DFT results

Compound	Space group	Case	Theory	Remark	Result
intermetallic Ti₃Ru₂Cu	No. 139	I4/mmm atomic arrangement with 67% mixed pairs	r2SCAN	-	near-Fermi-level density of states (DOS, window half-width ≈ 0.4 eV) 0.638 states/eV per atom; total energy with respect to the P4/mmm-ordered phase 15.63 meV/atom
C₉H₈BrNO₂	No. 2	P = 4 GPa	r2SCAN+D4	doubtful	electron effective mass m* 4.76 m0
intermetallic Ti₅MoRu₄	No. 123	-	MACE-MPA-0 (machine-learned potential)	-	C44 67.68 GPa; isotropic Poisson ratio (VRH) 0.313; speed of sound (longitudinal, polycrystalline) 6.288 km/s; aggregate shear-wave velocity V_S 3.278 km/s; Θ_D (elastic) 444.6 K
intermetallic CoPtMn₂	No. 119	-	r2SCAN	-	formation energy -0.3 eV per atom